Simulation summary

When the (100) surface of Nb-W-Pt compound Nb6WPt (I4/mmm, #139) (6.9 Å slab) is calculated with DFT-HSE06, the D(E) averaged from about 0.2 eV below to about 0.2 eV above E_F is 0.887 states/eV per atom.
When MgHgZn2Se4 (I-42m) is calculated with DFT-r2SCAN, the a is 5.822 angstrom and the unit cell dimension c is 11.88 angstrom.
When Se replacing Br in Rb2TeBr4I2 (I4/m, #87) (substitution level 1/20) is calculated with r2SCAN+rVV10, the total magnetization of the cell is 1 μ_B and the largest local magnetic moment (spin contribution) is 0.549 μ_B.
We ran optPBE-vdW on the (10-11) surface of Ba-Zn-Bi compound BaZn2Bi2 (P-3m1, #164) (7.2 Å slab) and found that its E_vac − E_VBM is 3.8 eV.
We ran r2SCAN+rVV10 on the (100) surface of chromium aluminum boride Cr2AlB2 (Cmmm, #65) (5.8 Å slab) and found that its magnetic moment per atom is 0.4 μB per atom.
We ran SevenNet-l3i5 (machine-learned potential) on the Mg-Y-Co-Cu compound MgYCo3Cu (R3m, #160) and found that its formation energy per atom is -0.2 eV per atom.
We ran HISS on the (110) surface of Rh-Pt-Al compound Rh4PtAl5 (P4/mmm, #123) (6.2 Å slab) and found that its D(E) averaged from about 0.2 eV below to about 0.2 eV above E_F is 0.250 states/eV per atom.
When a neutral Y-on-Al antisite in Y-Nb-Al compound YNb2Al4 (I4/mmm, #139) (28 atoms per supercell) is calculated with HISS (remark: doubtful: the average over energy may be far from the value at the Fermi level itself, and can even change the other way), the D(E) averaged from about 0.4 eV below to about 0.4 eV above E_F is 0.416 states/eV per atom.